DFT results

[r2SCAN+rVV10] freestanding ZrO2 membrane with (112) faces and 8 cation layers, derived from the tetragonal P42/nmc polymorph, indices for (a, b, c) = (3.6, 3.6, 5.2) Å, 1 H2O(ads) per 37 Å² on each side (remark: not checked against measurements; it may have no barrier to the lower form; only metastable): ⟨M–O⟩ bond length of 3-coordinated surface O atoms = 2.11 Å, average net atomic charge (Bader) of surface oxygen with 3 cation neighbors = -1.31 e, ⟨M–OH⟩ bond length for surface OH on 1 metal center = 1.96 Å, average Bader charge on surface OH species coordinated to 1 metal atom = -0.64 e
[r2SCAN+rVV10] free-standing (011) slab of polar orthorhombic (Pca21) HfO2 with 8 cation layers, c as the polar axis, 3 O removed from each side per 37 Å² cell, 2 F added for every O removed (remark: not checked against measurements): avg. O bond length (O CN = 3, positive polar face) = 2.09 Å, mean QTAIM charge of O with 3 nearest-neighbour cations at the polarisation's positive face = -1.29 e
[r2SCAN+rVV10] unsupported (011) nanosheet comprising 8 cationic layers of m-Hf0.5Zr0.5O2 (P21/c), alternating Hf and Zr planes, 3 O per surface per 38 Å² cell replaced by 2 F each (remark: not checked against measurements): average bond length of 3-fold coordinated O at the surface with the lower vacuum level = 2.08 Å, average Bader charge of O bonded to 3 cations at the surface with the lower vacuum level = -1.28 e